Relaxed structures from a DFT study of B on Ge's site next to interstitial Li in Ge (Fd-3m)

They can include metastable forms and reference structures, such as a clean host or a free molecule. Learned potentials proposed many of the starting structures, and made any amorphous part.

A periodic cell (BGe255Li), relaxed in HSE06:
257
Lattice="-11.372 11.372 11.372 11.372 -11.372 11.372 11.372 11.372 -11.372" pbc="T T T"
Ge 14.197 8.512 -8.455
Ge 11.365 11.362 -8.523
Ge 7.114 7.106 -7.1
Ge 9.944 9.94 -7.102
Ge 7.108 12.79 -7.106
Ge 5.686 8.526 -5.686
Ge 11.368 8.482 -5.727
Ge 8.527 11.369 -5.684
Ge 5.683 14.213 -5.685
Ge 18.475 4.264 -4.265
Ge 4.265 7.108 -4.264
Ge 9.942 7.106 -4.272
Ge 15.601 7.101 -4.292
Ge 7.105 9.949 -4.263
Ge 12.786 9.916 -4.292
Ge 4.263 12.79 -4.264
Ge 9.949 12.79 -4.265
Ge 7.101 15.635 -4.258
Ge 5.711 5.685 -2.868
Ge 11.371 5.686 -2.853
Ge 17.038 5.687 -2.86
Ge 11.372 11.353 -2.86
Ge 2.847 2.842 -2.845
Ge 14.212 2.843 -2.844
Ge 19.899 2.843 -2.841
Ge 2.843 8.53 -2.841
Ge 8.528 8.526 -2.844
Ge 14.21 8.525 -2.847
Ge 5.684 11.37 -2.841
Ge 8.528 14.213 -2.841
Ge 1.424 1.422 -1.418
Ge 12.793 1.422 -1.423
Ge 18.476 1.421 -1.42
Ge 4.28 4.268 -1.437
Ge 9.952 4.267 -1.426
Ge 15.633 4.264 -1.423
Ge 1.421 7.108 -1.42
Ge 7.107 7.108 -1.423
Ge 12.789 7.104 -1.425
Ge 9.949 9.947 -1.423
Ge 4.26 9.954 -1.418
Ge 1.414 12.821 -1.387
Ge 7.106 12.79 -1.42
Ge 4.268 15.608 -1.426
Ge 1.419 18.477 -1.412
Ge 14.215 -0.002 0
Ge 19.892 0.003 0.012
Ge -0.001 2.844 0.001
Ge 5.687 2.842 -0.005
Ge 11.37 2.844 -0.002
Ge 17.055 2.844 0.001
Ge 2.851 5.685 -0.009
Ge 8.529 5.685 -0.002
Ge 14.212 5.686 -0.001
Ge -0.001 8.53 0.002
Ge 5.683 8.53 0
Ge 11.371 8.527 -0.001
Ge 2.838 11.376 0.005
Ge 8.529 11.37 0.001
Ge 5.688 14.206 0.012
Ge -0.004 14.256 0.047
Ge 2.825 16.984 0.018
Ge 12.794 -1.422 1.422
Ge -1.418 1.42 1.425
Ge 4.26 1.422 1.419
Ge 9.949 1.421 1.421
Ge 15.646 1.41 1.423
Ge 1.425 4.266 1.417
Ge 7.106 4.264 1.421
Ge 12.795 4.261 1.421
Ge 4.263 7.108 1.422
Ge 9.946 7.11 1.421
Ge 1.417 9.954 1.426
Ge 7.095 9.961 1.423
Ge 4.229 12.821 1.429
Ge 4.254 18.477 1.424
Ge 1.418 21.313 1.424
Li 1.324 18.383 1.518
Ge 1.249 15.743 1.593
Ge -1.316 18.308 1.594
Ge 8.529 -2.844 2.843
Ge 14.215 -2.845 2.843
Ge 5.678 -0.007 2.836
Ge 11.371 0 2.843
Ge 17.075 -0.019 2.843
Ge -2.844 2.842 2.845
Ge 2.841 2.844 2.843
Ge 8.524 2.839 2.843
Ge 14.22 2.836 2.842
Ge 0 5.687 2.842
Ge 5.685 5.686 2.843
Ge 11.372 5.687 2.843
Ge -2.843 8.532 2.844
Ge 2.84 8.53 2.843
Ge 8.521 8.535 2.842
Ge -0.001 11.383 2.843
Ge 5.666 11.39 2.843
Ge 2.796 14.256 2.846
B 0.004 17.062 2.839
Ge 5.675 17.052 2.849
Ge -2.803 19.854 2.846
Ge -2.777 14.282 2.852
Ge -1.241 15.818 4.083
Ge 1.249 18.308 4.159
Ge 12.793 -4.262 4.269
Ge 4.268 -1.417 4.294
Ge 9.95 -1.421 4.266
Ge 15.638 -1.425 4.265
Ge 1.418 1.42 4.261
Ge 7.101 1.416 4.267
Ge 12.793 1.421 4.266
Ge -1.423 4.265 4.266
Ge 4.264 4.265 4.266
Ge 9.949 4.264 4.264
Ge 15.636 4.264 4.264
Ge -4.266 7.109 4.266
Ge 1.423 7.108 4.268
Ge 7.106 7.108 4.266
Ge 12.797 7.112 4.263
Ge -1.42 9.956 4.262
Ge 4.261 9.953 4.265
Ge 9.949 9.951 4.264
Ge -4.223 12.836 4.255
Ge 1.419 12.801 4.272
Ge 7.103 12.794 4.266
Ge 4.253 15.631 4.27
Ge -0.01 14.282 5.62
Ge -2.777 17.049 5.62
Ge 2.796 17.055 5.645
Ge 8.527 -5.687 5.686
Ge 14.217 -5.687 5.686
Ge 5.688 -2.854 5.695
Ge 11.372 -2.838 5.693
Ge 2.831 0.003 5.695
Ge 8.528 -0.002 5.688
Ge 14.214 -0.002 5.686
Ge -0.002 2.842 5.686
Ge 5.683 2.843 5.688
Ge 11.37 2.843 5.687
Ge -2.847 5.686 5.69
Ge 2.848 5.687 5.693
Ge 8.528 5.685 5.687
Ge 14.213 5.686 5.686
Ge -5.685 8.534 5.687
Ge -0.002 8.531 5.686
Ge 5.683 8.529 5.686
Ge 11.371 8.528 5.686
Ge -2.838 11.385 5.68
Ge 2.84 11.373 5.686
Ge 8.527 11.37 5.687
Ge -5.674 14.221 5.68
Ge 5.683 14.214 5.688
Ge 12.794 -7.108 7.108
Ge 9.949 -4.264 7.108
Ge 7.106 -1.423 7.111
Ge 12.792 -1.411 7.12
Ge 4.262 1.421 7.111
Ge 9.949 1.422 7.111
Ge 1.421 4.264 7.108
Ge 7.107 4.264 7.111
Ge 12.79 4.268 7.11
Ge -1.423 7.109 7.108
Ge 4.274 7.107 7.12
Ge 9.954 7.104 7.11
Ge 7.104 9.949 7.108
Ge -4.26 9.959 7.102
Ge 1.421 9.952 7.108
Ge -7.1 12.799 7.103
Ge -1.413 12.836 7.066
Ge 4.262 12.792 7.109
Ge 9.948 12.788 7.114
Ge -4.223 15.646 7.066
Ge 1.419 15.629 7.1
Ge 11.372 -5.686 8.529
Ge 8.529 -2.843 8.531
Ge 5.684 -0.001 8.531
Ge 11.372 0.018 8.548
Ge 2.842 2.844 8.531
Ge 8.527 2.842 8.532
Ge 14.203 2.834 8.527
Ge -5.694 5.693 8.537
Ge -0.001 5.687 8.529
Ge 5.703 5.687 8.549
Ge 11.365 5.68 8.54
Ge -8.53 8.529 8.536
Ge -2.844 8.534 8.527
Ge 2.843 8.53 8.531
Ge 8.52 8.518 8.527
Ge -5.683 11.376 8.526
Ge -0.002 11.398 8.504
Ge 5.684 11.371 8.531
Ge -2.838 14.221 8.517
Ge 7.095 -4.265 9.94
Ge 4.26 -1.425 9.947
Ge 1.42 1.41 9.94
Ge -7.105 9.954 9.948
Ge -1.419 9.967 9.935
Ge 9.921 9.955 9.947
Ge -4.26 12.799 9.943
Ge 9.949 -7.107 9.951
Ge 9.949 -1.419 9.954
Ge 7.105 1.42 9.953
Ge -1.422 4.264 9.951
Ge 4.266 4.264 9.954
Ge 9.944 4.259 9.962
Ge -4.265 7.111 9.954
Ge 1.422 7.108 9.951
Ge 7.135 7.101 9.985
Ge 4.267 9.947 9.954
Ge 8.521 -5.685 11.367
Ge 5.683 -2.842 11.371
Ge 2.843 -0.002 11.372
Ge 8.528 0.001 11.375
Ge 0 2.836 11.367
Ge 5.686 2.843 11.375
Ge -2.843 5.686 11.373
Ge 2.843 5.686 11.374
Ge 8.569 5.683 11.419
Ge -5.693 8.529 11.372
Ge -0.001 8.538 11.363
Ge 5.689 8.525 11.377
Ge 11.298 8.512 11.39
Ge -8.53 11.366 11.372
Ge -2.844 11.374 11.367
Ge 7.106 -7.108 12.794
Ge 4.263 -4.264 12.793
Ge 9.946 -4.264 12.792
Ge 1.421 -1.422 12.793
Ge 7.107 -1.42 12.793
Ge -1.423 1.421 12.794
Ge 4.265 1.422 12.793
Ge 9.942 1.429 12.795
Ge -4.267 4.268 12.797
Ge 1.421 4.261 12.792
Ge 7.114 4.257 12.795
Ge -1.42 7.112 12.789
Ge 4.267 7.104 12.798
Ge -4.265 9.947 12.791
Ge 7.135 9.916 12.801
Ge 5.685 -5.685 14.216
Ge 2.851 -2.834 14.216
Ge 0 0 14.216
Ge 5.711 0.026 14.216
Ge -2.845 2.843 14.217
Ge 2.845 2.844 14.216
Ge 0 5.687 14.214
Ge 5.696 5.686 14.215
Ge 4.28 -1.405 15.634
Ge 1.422 1.421 15.638
Ge -1.422 4.264 15.638
Ge 4.269 4.267 15.635
Ge -4.267 7.104 15.633
Ge 2.847 0.002 17.059
Ge 0 2.839 17.062
Ge 4.261 -4.262 18.479
Ge 1.424 -1.425 18.479
Ge 0.006 -0.007 19.909

A periodic cell (BGe255Li), relaxed in r2SCAN:
257
Lattice="-11.352 11.352 11.352 11.352 -11.352 11.352 11.352 11.352 -11.352" pbc="T T T"
Ge 11.344 11.342 -8.507
Ge 8.512 14.189 -8.512
Ge 14.173 8.499 -8.44
Ge 7.101 7.093 -7.087
Ge 9.926 9.922 -7.088
Ge 7.094 12.767 -7.093
Ge 5.675 8.511 -5.675
Ge 11.347 8.468 -5.714
Ge 8.511 11.349 -5.674
Ge 5.673 14.188 -5.675
Ge 18.442 4.256 -4.257
Ge 4.257 7.095 -4.256
Ge 9.924 7.093 -4.263
Ge 15.574 7.088 -4.283
Ge 7.092 9.931 -4.254
Ge 12.763 9.899 -4.283
Ge 4.254 12.767 -4.256
Ge 9.931 12.767 -4.257
Ge 7.088 15.607 -4.251
Ge 5.7 5.675 -2.862
Ge 17.008 5.676 -2.854
Ge 11.351 11.333 -2.854
Ge 2.842 2.837 -2.84
Ge 14.186 2.838 -2.838
Ge 19.863 2.837 -2.835
Ge 11.35 5.675 -2.847
Ge 2.837 8.514 -2.835
Ge 8.513 8.511 -2.838
Ge 14.184 8.51 -2.841
Ge 5.673 11.35 -2.836
Ge 8.512 14.188 -2.835
Ge 1.42 1.42 -1.415
Ge 12.77 1.419 -1.42
Ge 18.442 1.419 -1.417
Ge 4.271 4.26 -1.434
Ge 9.934 4.259 -1.423
Ge 15.604 4.256 -1.42
Ge 1.417 7.096 -1.418
Ge 7.093 7.095 -1.42
Ge 12.765 7.091 -1.421
Ge 4.252 9.936 -1.415
Ge 9.931 9.93 -1.42
Ge 1.411 12.798 -1.385
Ge 7.093 12.767 -1.417
Ge 4.261 15.58 -1.423
Ge 1.415 18.444 -1.412
Ge 14.189 -0.002 0
Ge 19.856 0.003 0.012
Ge -0.001 2.838 0.002
Ge 5.677 2.837 -0.004
Ge 11.35 2.838 -0.002
Ge 17.024 2.839 0.001
Ge 2.846 5.675 -0.008
Ge 8.513 5.675 -0.002
Ge 14.186 5.676 0
Ge -0.001 8.515 0.003
Ge 5.672 8.514 0
Ge 11.351 8.512 0
Ge 8.513 11.35 0.001
Ge 2.832 11.356 0.005
Ge -0.005 14.229 0.046
Ge 5.678 14.181 0.012
Ge 2.821 16.954 0.016
Ge 12.77 -1.42 1.42
Ge -1.417 1.417 1.423
Ge 4.253 1.42 1.417
Ge 9.931 1.418 1.419
Ge 15.618 1.407 1.421
Ge 1.422 4.258 1.415
Ge 7.093 4.256 1.419
Ge 12.771 4.253 1.419
Ge 18.445 4.256 1.42
Ge 4.255 7.096 1.42
Ge 9.928 7.097 1.419
Ge 15.607 7.095 1.419
Ge 1.413 9.936 1.424
Ge 7.082 9.943 1.421
Ge 12.769 9.932 1.419
Ge 4.222 12.798 1.426
Ge 9.931 12.77 1.42
Ge 4.249 18.444 1.422
Ge 1.415 21.278 1.422
Li 1.325 18.354 1.513
Ge 1.249 15.711 1.589
Ge -1.318 18.278 1.589
Ge 8.513 -2.839 2.839
Ge 14.189 -2.84 2.839
Ge 5.668 -0.007 2.832
Ge 11.35 0 2.838
Ge 17.044 -0.019 2.838
Ge 2.836 2.839 2.839
Ge 8.509 2.834 2.838
Ge 14.194 2.831 2.838
Ge 0 5.676 2.837
Ge 5.674 5.676 2.838
Ge 11.352 5.677 2.838
Ge -2.839 8.516 2.84
Ge 2.835 8.515 2.839
Ge 8.506 8.519 2.838
Ge -0.002 11.362 2.839
Ge 5.656 11.369 2.838
Ge 2.791 14.229 2.842
Ge 8.512 14.19 2.84
Ge -2.775 14.254 2.847
B 0.001 17.03 2.837
Ge 5.665 17.021 2.845
Ge -2.8 19.82 2.842
Ge -1.243 15.787 4.08
Ge -4.217 12.812 4.248
Ge 1.249 18.278 4.155
Ge 12.77 -4.255 4.261
Ge 4.261 -1.414 4.287
Ge 9.932 -1.419 4.259
Ge 15.609 -1.422 4.258
Ge 1.415 1.417 4.254
Ge 7.088 1.413 4.26
Ge 12.77 1.418 4.258
Ge -1.421 4.257 4.259
Ge 4.256 4.257 4.259
Ge 9.931 4.256 4.257
Ge 15.607 4.256 4.257
Ge -4.259 7.096 4.258
Ge 1.419 7.095 4.261
Ge 7.093 7.095 4.258
Ge 12.774 7.099 4.256
Ge -1.418 9.938 4.255
Ge 4.252 9.935 4.258
Ge 9.93 9.933 4.257
Ge 1.416 12.778 4.265
Ge 7.09 12.771 4.259
Ge 4.245 15.603 4.264
Ge -0.01 14.254 5.612
Ge -2.775 17.019 5.612
Ge 2.791 17.024 5.638
Ge 8.512 -5.677 5.677
Ge 14.191 -5.677 5.676
Ge 5.678 -2.849 5.686
Ge 11.351 -2.833 5.683
Ge 2.825 0.003 5.686
Ge 8.512 -0.002 5.678
Ge 14.188 -0.002 5.676
Ge -0.003 2.837 5.677
Ge 5.673 2.837 5.678
Ge 11.349 2.838 5.678
Ge -2.843 5.676 5.68
Ge 2.842 5.677 5.683
Ge 8.512 5.675 5.678
Ge 14.188 5.676 5.676
Ge -5.675 8.519 5.677
Ge -0.002 8.516 5.676
Ge 5.672 8.513 5.676
Ge 11.35 8.513 5.676
Ge 8.511 11.35 5.677
Ge -2.834 11.364 5.671
Ge 2.834 11.352 5.677
Ge -5.665 14.195 5.671
Ge 5.672 14.188 5.678
Ge 12.771 -7.096 7.096
Ge 9.931 -4.257 7.096
Ge 7.093 -1.42 7.099
Ge 12.769 -1.409 7.107
Ge 4.254 1.419 7.099
Ge 9.931 1.419 7.099
Ge 1.418 4.256 7.096
Ge 7.094 4.256 7.099
Ge 12.766 4.26 7.097
Ge -1.421 7.096 7.096
Ge 4.266 7.094 7.107
Ge 9.935 7.092 7.097
Ge -4.253 9.941 7.09
Ge 1.418 9.934 7.096
Ge 7.09 9.932 7.096
Ge -7.088 12.776 7.09
Ge -1.411 12.812 7.054
Ge 4.254 12.769 7.097
Ge 9.929 12.765 7.101
Ge -4.217 15.618 7.054
Ge 1.416 15.601 7.089
Ge 11.351 -5.676 8.515
Ge 8.513 -2.839 8.517
Ge 5.673 -0.001 8.517
Ge 11.351 0.017 8.533
Ge 2.836 2.839 8.517
Ge 8.511 2.837 8.517
Ge 14.177 2.829 8.512
Ge -5.684 5.683 8.521
Ge -0.002 5.676 8.515
Ge 5.692 5.676 8.533
Ge 11.344 5.669 8.524
Ge -8.515 8.514 8.52
Ge -2.84 8.519 8.512
Ge 2.837 8.514 8.517
Ge 8.504 8.503 8.512
Ge -5.674 11.355 8.511
Ge -0.002 11.377 8.489
Ge 5.673 11.35 8.516
Ge -2.834 14.196 8.502
Ge 9.93 -7.095 9.934
Ge 7.082 -4.258 9.924
Ge 4.252 -1.422 9.931
Ge 9.931 -1.417 9.937
Ge 1.417 1.407 9.924
Ge 7.092 1.417 9.936
Ge -1.42 4.256 9.934
Ge 4.257 4.256 9.937
Ge 9.926 4.251 9.945
Ge -4.258 7.097 9.936
Ge 1.418 7.095 9.934
Ge -7.093 9.936 9.931
Ge -1.417 9.948 9.918
Ge 4.259 9.929 9.937
Ge 9.903 9.938 9.929
Ge -4.253 12.776 9.925
Ge 7.121 7.088 9.967
Ge 8.506 -5.675 11.347
Ge -0.001 2.831 11.348
Ge -0.002 8.523 11.344
Ge -2.84 11.354 11.347
Ge 5.672 -2.838 11.352
Ge 2.837 -0.002 11.352
Ge 8.512 0 11.355
Ge 5.675 2.838 11.355
Ge -2.839 5.676 11.354
Ge 2.837 5.676 11.355
Ge 8.552 5.672 11.398
Ge -5.683 8.514 11.352
Ge 5.678 8.509 11.357
Ge 11.277 8.498 11.368
Ge -8.515 11.346 11.352
Ge 9.928 -4.257 12.77
Ge 7.093 -1.418 12.771
Ge 4.257 1.419 12.771
Ge 9.924 1.426 12.773
Ge 7.101 4.249 12.773
Ge -4.26 4.26 12.775
Ge 1.418 4.253 12.77
Ge -1.419 7.099 12.767
Ge 4.259 7.091 12.776
Ge -4.258 9.93 12.769
Ge 7.121 9.899 12.778
Ge 5.674 -5.676 14.191
Ge 2.846 -2.829 14.191
Ge -0.001 0 14.191
Ge 5.7 0.025 14.192
Ge 2.839 2.838 14.192
Ge -0.001 5.677 14.189
Ge 5.685 5.675 14.191
Ge 4.271 -1.404 15.607
Ge 1.419 1.418 15.61
Ge -1.42 4.256 15.611
Ge 4.261 4.259 15.608
Ge -4.26 7.092 15.606
Ge 2.842 0.002 17.029
Ge -0.001 2.834 17.032
Ge 4.253 -4.255 18.447
Ge 1.42 -1.422 18.447
Ge 0.005 -0.007 19.873
